Computed values

At the PBEsol level, 4H-Ag (P63/mmc) shows a density of states within about 0.2 eV of the Fermi energy of 0.272 states/eV per atom and a Fermi velocity averaged over the Fermi surface of 13.61 10⁵ m/s.
At the PBEsol level, ordered Hf0.5Ti0.5Si (P21/m) (+2.4% biaxial strain in the (001) plane, other dimensions held) shows a density of states within about 0.2 eV of the Fermi energy of 0.289 states/eV per atom, an elastic strain energy of 19.72 meV per atom and a mean biaxial stress (tension positive) of 8.132 GPa.
At the PBE level, Co1 Pd1 Si4 (R-3m) shows a density of states within about 0.2 eV of the Fermi energy of 0.189 states/eV per atom.
According to r²SCAN, GeSiCSn (Cm) (-0.75% biaxial strain in the (001) plane) has a density of states within about 0.2 eV of the Fermi energy of 0.265 states/eV per atom, an elastic strain energy of 1.051 meV per atom and a mean biaxial stress (tension positive) of -1.059 GPa.
When Pd (Fm-3m) is measured, the shear modulus is 48 GPa (fcc, 293 K), the Young's modulus is 117 GPa (fcc), the C11 is 227.1 GPa (fcc, 298 K) and the C12 is 176 GPa (fcc, 298 K). At the PW91 level, Pd (Fm-3m) shows a density of states within about 0.2 eV of the Fermi energy of 2.228 states/eV per atom, a Fermi velocity averaged over the Fermi surface of 2.750 10⁵ m/s, a Voigt–Reuss–Hill shear modulus of 41.88 GPa, a polycrystalline Young's modulus (Hill) of 116.0 GPa, a C11 of 199.9 GPa and a C12 of 152.9 GPa.
According to r²SCAN+rVV10, Cl1 Cr1 P1 (P-6m2) (at 4 GPa) has a density of states within about 0.2 eV of the Fermi energy of 0.807 states/eV per atom, a spin polarisation of the electronic states near the Fermi level of 58.74 % and a max. atomic spin moment ms of 3.829 Bohr magnetons.
According to SCAN, WP (P63mc) has a density of states within about 0.2 eV of the Fermi energy of 0.639 states/eV per atom.
According to PW91, As1 La1 Rh1 (I41md) (+3% uniaxial strain along [110], other dimensions held) has a density of states within about 0.2 eV of the Fermi energy of 0.580 states/eV per atom.
According to RPBE, Ag1 Hf2 (I4/mmm) (at 1.5 GPa) has a density of states within about 0.2 eV of the Fermi energy of 0.415 states/eV per atom and a Fermi velocity averaged over the Fermi surface of 4.507 10⁵ m/s.
At the PBE+D3(BJ) level, Pt1 Te4 W1 (Cm) (at 3 GPa) shows a density of states within about 0.2 eV of the Fermi energy of 0.386 states/eV per atom.
At the PBE level, As1 Cu1 O6 Sr2 (Fm-3m) shows a density of states within about 0.2 eV of the Fermi energy of 0.522 states/eV per atom.
At the PBE level, Al3 Ni1 (Cmmm) shows a density of states within about 0.2 eV of the Fermi energy of 0.411 states/eV per atom, a polarization-averaged intraband plasma energy of 6.593 eV and a mean ρ0 × λ over crystal directions of 8.990 10⁻¹⁶ Ω m².